Computed values

Calculations on ordered MgSe0.5S0.5 (R-3m) with HSE06 yield a highest principal lattice thermal conductivity at 300 K from the Peierls–Boltzmann equation with the HSE06 hybrid functional of 5.06 W/(m·K). With r²SCAN+rVV10, we obtain for TbOs4B4 (P42/n) a G-modulus of 66 GPa and a Young's modulus of 184 GPa. Calculations on Mg7Ti9N16 (P-42m) with r²SCAN+DMFT at 600 K with no U on the anions, paramagnetic, from the conductivity under 0.5 eV yield an effective plasma frequency ωp from the DMFT optical spectral weight below 0.5 eV of 2.88 eV. With DD-r²SCANH with spin-orbit coupling, we obtain for CuMg2ScTe4 (I-42m) a DD-r2SCANH minimum direct gap minus fundamental gap of 0.13 eV. Calculations on ZnGaON (R3m) (temperature: 300, grain: 20) with Boltzmann equation in the hybrid HSE06 yield a mean phonon thermal conductivity at 300 K from Boltzmann transport with the HSE06 hybrid functional of 60.09 W/(m·K), a lattice contribution to the thermal conductivity at 300 K, minimized over direction (Boltzmann equation, HSE06 hybrid functional) of 56.60 W/(m·K), a κL anisotropy (max/min) at 300 K from the HSE06 phonon BTE of 1.09, a mean ratio of phonon linewidth to phonon frequency at 300 K from the Boltzmann equation with HSE06 force constants of 0.76 %, a wave-like tunneling fraction of κL at 300 K from the Boltzmann transport equation with HSE06 of 0.45 % and an average lattice thermal conductivity at 300 K for a grain size of 20 nm (HSE06) of 11.3 W/(m·K). With r²SCAN+rVV10, harmonic, we obtain for In4Ta4MoSe10 (R3m) a r2SCAN minimum phonon frequency ω_min over cell-doubling modes (< 0 if imaginary) of -63 cm-1, a frequency of the top phonon branch at Γ at the r2SCAN level, ignoring LO-TO splitting of 337 cm-1, a r2SCAN frequency of the lowest optical mode at Γ (negative values denote imaginary frequencies) of 4 cm-1, a highest phonon frequency calculated with r2SCAN of 337 cm-1 and an ω of the most imaginary phonon mode (vdW-corrected r2SCAN, negative, 0 if absent) of -63 cm-1. With HSE06, we obtain for BaSrRuH6 (F-43m) a computed min. direct gap of 3.54 eV. With r²SCAN+rVV10, we obtain for ordered CuSe0.5S0.5 (R3m) a volume per atom of 18.1 Å³/atom. With r²SCAN+rVV10, we obtain for Al5Sb3Te3(110) surface (Pmm2) a surface formation energy of 0.69 J/m^2. With strained cells' stresses (r²SCAN), we obtain for Ba3Al2Sb4 (C2/c) (temperature: 900, bands: hse06, carriers: holes, doping: 19) a P-wave modulus (AMSET input) of 54 GPa. With the bands' velocities (r²SCAN, with PBEsol's spin-orbit correction), we obtain for Pt6AsTe3 (R3m) (spin-orbit: if heavy) an ωp (r2SCAN + SOC correction, if any) of 3.70 eV. Calculations on Cu3SnP7 (P21/m) with r2SCAN yield a volume per atom of 17.6 Å³/atom.